Crystal	Symmetry	Case	Theory	Remark	Result
zinc-blende InP	F-43m	Cd on In's site next to a vacancy of P, charge +2, atom: Cd with 3 P at 2.48 Å, part of the defect	r²SCAN	-	Cd Bader charge q (ground state) 0.55 e
zinc-blende gallium phosphide	F-43m, #216	hydrogen–cadmium defect pair (H_{i}–Cd_{Ga}), charge 0, atom: Cd with 1 H at 1.99 Å and 3 P at 2.44 Å, part of the defect	r²SCAN	-	Cd Bader charge q (ground state) 0.57 e
ditungsten carbide (W2C)	P-31m, #162	carbon-site cadmium (Cd_{C}), the lowest of the inequivalent sites	r²SCAN	-	Bader charge on Cd -0.09 e; local magnetic moment on Cd 0 μ_B; defect relaxation volume 14.7 Å^3; shortest Cd-W interatomic distance 2.48 Å; shortest Cd-C interatomic distance 2.88 Å
vanadium nitride (VN)	P-6m2, #187	vanadium-site cadmium (Cd_{V})	r²SCAN	a structure wasn't relaxed in its final electronic state	Bader charge on Cd 0.90 e; local magnetic moment on Cd 0.03 μ_B; defect relaxation volume 8.0 Å^3; shortest Cd-N interatomic distance 2.22 Å; shortest Cd-V interatomic distance 2.63 Å
sphalerite-type cadmium telluride	-	cadmium-site germanium (Ge_{Cd}), charge +2, atom: Cd with 4 Te at 2.81 to 2.98 Å, 4.7 Å from the defect	r²SCAN	-	Cd Bader charge q (ground state) 0.60 e; Δq_Bader(Cd) relative to the pristine bulk 0.00 e
ZrB2	P6/mmm	Cd on Zr's site	r²SCAN	-	Bader charge on Cd 0.74 e; local magnetic moment on Cd 0 μ_B; defect relaxation volume 1.9 Å^3; shortest Cd-B interatomic distance 2.58 Å; shortest Cd-Zr interatomic distance 3.15 Å
wurtzite gallium nitride	-	vacancy–cadmium defect pair (V_{N}–Cd_{Ga}), charge 0, atom: Cd with 3 N at 2.24 Å and 3 Ga at 2.84 to 2.87 Å, part of the defect	r²SCAN	the vacancy's electrons may be shared out unevenly	Cd Bader charge q (ground state) 0.61 e